Simulation summary

Crystal, Symmetry, System, Functional, Remark, Result
Bi2SbGaTe6, -, freestanding sheet, HSE, -, theoretical gap between filled and empty levels 0.646 eV
Ba3SrTa2O9, #164, "C at the O position (C_O) (6-fold site), C doping level: 11.1%", GGA-PBEsol, -, theoretical gap between filled and empty levels 0.103 eV
Hg5Se3Te2, #8, "Ga at the Hg position (Ga_Hg) (site 3 of 3), 1 out of 15", r2SCAN+D3(BJ), -, theoretical gap between filled and empty levels 0.000 eV
Ga4Al2N3P3, P2, "neutral N vacancy (next to 2 Al and 2 Ga), 24-atom cell", HSE, -, theoretical gap between filled and empty levels 0.000 eV
Cd5STe4, #8, "Bi at the Te position (Bi_Te) (site 2 of 2), 1 out of 12", LDA, -, theoretical gap between filled and empty levels 0.000 eV
MgCu2P2O8, #1, -, HSE, -, theoretical gap between filled and empty levels 3.667 eV; largest spin moment on one atom 0.806 μB
PbBi2SnO6, R-3, "neutral Sn-on-Bi antisite, 40-atom cell", GGA-PBEsol, -, theoretical gap between filled and empty levels 0.000 eV
Tl2PdBr4, #123, "neutral Tl-on-Pd antisite defect (Tl_Pd), 28-atom supercell", r2SCAN0, -, theoretical gap between filled and empty levels 1.610 eV; net spin moment of the cell 1 μB; largest spin moment on one atom 0.259 μB
chalcopyrite CdGeAs2, I-42d, "Bi substituting for Cd, 1 in 8", GGA-PBEsol, -, theoretical gap between filled and empty levels 0.000 eV
In3AlNP3, Cm, -, HISS, -, theoretical gap between filled and empty levels 0.120 eV
CsGdS2, #194, "neutral Cs vacancy (V_Cs), 32-atom supercell", HSE, -, theoretical gap between filled and empty levels 0.000 eV; net spin moment of the cell 55 μB; largest spin moment on one atom 6.865 μB
InGa4BP6, #1, "Pb at the Ga position (Pb_Ga) (site 1 of 4), 1 out of 8", LDA, -, theoretical gap between filled and empty levels 0.000 eV
In7GaSb8, Pmm2, "neutral Ga-on-Sb antisite (site 2 of 6), 32-atom cell", HSE, -, theoretical gap between filled and empty levels 0.000 eV
2H-WTe2, -, "neutral W vacancy (V_W), 24-atom supercell", rev-vdW-DF2, -, theoretical gap between filled and empty levels 0.000 eV
Cd3Zn4S3Te4, #160, "Bi at the S position (Bi_S) (site 2 of 3), 1 out of 9", GGA-PBEsol, doubtful: it relaxed to a cell whose proportions differ from the given one's by over 8%, theoretical gap between filled and empty levels 0.000 eV
B2 TiZn, Pm-3m, "neutral Zn vacancy, 32-atom cell", GGA-PBEsol, -, theoretical gap between filled and empty levels 0.000 eV